DFT results

Ba2PdNiSb2 (P-6m2), -1.2% biaxial strain in the (0001) plane / v2-sregTM / net spin moment: 0.0 μB/atom